Simulation summary

With Boltzmann equation in r²SCAN+U, we obtain for LuNiO3 (P21/c) a κ$_{C}$/(κ$_{P}$ + κ$_{C}$) at T = 300 K (r2SCAN+U phonon BTE) of 7.00 % and a mean relative phonon linewidth at 300 K (BTE, r2SCAN+U) of 1.80 %.
Calculations on Sc3ZnB5 (Cmcm) with DFT-r2SCAN yield a magnetization M of 0.00 Bohr magnetons per atom.
With DFT-HSE06, we obtain for trigonal Mg$_{5}$Zn$_{2}$Se$_{7}$ (P3m1, no. 156) a calculated min. direct gap of 1.18 eV.
Calculations on trigonal MgZnAsI (P$\bar{3}$m1, no. 164) (temperature: 300) with Boltzmann equation in PET-MAD, on a structure that the potential relaxed and DFT didn't yield a mean phonon thermal conductivity κ$_{ph}$ at 300 K from the Peierls-Boltzmann equation with a learned interatomic potential of 1.78 W/(m·K), a largest eigenvalue of the κ$_{l}$ tensor at 300 K (MLIP + BTE) of 2.43 W/(m·K), an isotopically pure mean κ$_{L}$ at 300 K (MLIP, BTE) of 1.79 W/(m·K), a MLIP-predicted mean relative line width of the phonon modes at 300 K from the Peierls-Boltzmann equation of 5.09 %, an off-diagonal fraction κ$_{OD}$/κ$_{L}$ at 300 K (phonon Boltzmann transport, MLFF) of 10.39 % and a four-phonon scattering rate normalized to the total rate for heat-carrying phonons at 300 K (BTE with MLP force constants) of 7.2 %.
Calculations on rhombohedral Ba$_{2}$Ge$_{4}$Te$_{3}$Se$_{7}$ (R32, no. 155) (temperature: 300) with r²SCAN+rVV10 yield a c-axis lattice thermal conductivity at 300 K from the Boltzmann transport equation with r2SCAN of 0.22 W/(m·K).
Calculations on RbLiMg7Te6Se2 (P3m1) with HSEsol yield a volume per atom of 37.8 Å^3/atom.
With r²SCAN+rVV10, we obtain for orthorhombic Ag$_{3}$AuGa$_{4}$Te$_{8}$ (P222$_{1}$, no. 17) a lattice contribution to the thermal conductivity along a at 300 K (Boltzmann transport, r2SCAN functional) of 0.56 W/(m·K), a b-axis lattice thermal conductivity at 300 K from the Boltzmann transport equation with r2SCAN of 0.57 W/(m·K), a c-axis lattice thermal conductivity at 300 K from the Boltzmann transport equation with r2SCAN of 0.54 W/(m·K), a phonon mean-free-path at a normalised accumulated thermal conductivity of 0.5 at 300 K (Peierls–Boltzmann equation, r²SCAN) of 24.1 nm, an isotropic average of the lattice thermal conductivity tensor at 300 K without isotopic disorder (phonon Boltzmann equation, r2SCAN meta-GGA) of 0.56 W/(m·K) and a four-phonon scattering fraction for heat-carrying modes at 300 K from the Boltzmann transport equation with r2SCAN of 22.8 %.
Calculations on orthorhombic Be$_{5}$ZnAs$_{2}$Se$_{3}$ (Imm2, no. 44) (bands: hse06, direction: fastest, kelvin: 300, field: 100, length: 50) with ensemble Monte Carlo (on r²SCAN's valleys corrected by HSE06) (remark: still rising where the simulation ends) yield a peak electron drift velocity of 1.73 10⁷ cm/s.
With Boltzmann transport with scattering in proportion to the density of states (r²SCAN's bands fitted to HSE06's, with spin-orbit coupling), we obtain for trigonal HfMoTe$_{2}$Se$_{2}$ (P$\bar{3}$m1, no. 164) (temperature: 300, bands: hse06) a Seebeck coefficient S at 300 K and zero doping for a scattering rate proportional to the density of states of -88 μV/K.
With DFT-r2SCAN, we obtain for monoclinic Sn$_{4}$WO$_{11}$ (P2$_{1}$/c, no. 14) a phonon mean-free-path at a normalised accumulated thermal conductivity of 0.5 at 300 K (Peierls–Boltzmann equation, r²SCAN) of 93.3 nm, an isotropic average of the lattice thermal conductivity tensor at 300 K without isotopic disorder (phonon Boltzmann equation, r2SCAN meta-GGA) of 12.39 W/(m·K) and a four-phonon scattering fraction for heat-carrying modes at 300 K from the Boltzmann transport equation with r2SCAN of 2.8 %.
Calculations on orthorhombic Cu$_{3}$Au$_{3}$Nb$_{2}$Se$_{8}$ (P222, no. 16) with r²SCAN's bands fitted to HSE06's (with spin-orbit coupling) yield a HSE06+SOC band gap of the bands used of 1.74 eV.
With DFT-r2SCAN, we obtain for rhombohedral AuScO$_{2}$ (R$\bar{3}$m, no. 166) (temperature: 300) a c-axis lattice thermal conductivity at 300 K from the Boltzmann transport equation with r2SCAN of 21.51 W/(m·K).